Simulation summary

compound	case	functional	Si-O Wiberg bond order (bond to the leaving group)	intrinsic atomic orbital charge on the central Si [e]	intrinsic atomic orbital charge on the leaving O [e]	Si-O Wiberg bond order (forming bond)
the first transition state in the aqueous cleavage of the Si-O bond of SiF3-OSi(OH)3 (a cluster model of SiO2) by OH⁻	1 further explicit water, etchant at 1 mol/L, associative path; at this point: Si-O forms and H transfer	ωB97M-V/SMD//B3LYP-D4	0.81	2.10	-1.03	0.14